Computed values

[PET-OMat-S (machine-learned potential)] CPbSiSn (P3m1): ΔH_f = 0.48 eV atom⁻¹
[PET-OMat-S (machine-learned potential)] SiGe9 (Imm2): ΔH_f = 0.01 eV atom⁻¹
[vdW-DF] CCaSeZr (P3m1): ΔH_f = -0.68 eV atom⁻¹
[DFT (PBE)] Co6NdSbSi5 (P-6m2): ΔH_f = -0.37 eV atom⁻¹
[rSCAN] Al2Ga4N3Sb3 (Cm) (remark: doubtful: it includes the strain energy of another functional's geometry): ΔH_f = -0.23 eV atom⁻¹
[rSCAN] NbO5W (I4mm) (remark: doubtful: it includes the strain energy of another functional's geometry): ΔH_f = -2.41 eV atom⁻¹
[DFT-LDA] As3Ca2In3 (P4mm) (remark: doubtful: it includes the strain energy of another functional's geometry): ΔH_f = -0.51 eV atom⁻¹
[DFT (r2SCAN)] Se4SnZr (P2/m) (remark: doubtful: it includes the strain energy of another functional's geometry): ΔH_f = -0.92 eV atom⁻¹
[PET-OMat-S (machine-learned potential)] AlPPd2Ti2 (R3m): ΔH_f = -0.60 eV atom⁻¹
[DFT (PBE)] ordered NiSe0.25Te0.75 (P-3m1), 50% unlike-species pairs, P-3m1 ordering: ΔH_f = -0.19 eV atom⁻¹
[PET-MAD-S 1.6 (machine-learned potential)] F2LuN2V (P-4m2): ΔH_f = -2.09 eV atom⁻¹
[DFT (PBE)] AgB2Ge2Li (P-3m1): ΔH_f = 0.28 eV atom⁻¹
[LAK] AsIn3P2 (Cm) (remark: doubtful: it includes the strain energy of another functional's geometry): ΔH_f = -0.44 eV atom⁻¹
[DFT (PBE)] TiC (P63/mmc): ΔH_f = -0.64 eV atom⁻¹; vs experiment: TiC (Fm-3m): formation enthalpy = -0.95618 eV/atom (298.15 K)
[PBE+U] AgCrDyO4 (P4/nmm): ΔH_f = -2.25 eV atom⁻¹
[DFT (PBEsol)] Pb2SSe2Sn2Te (P4/mmm): ΔH_f = -0.41 eV atom⁻¹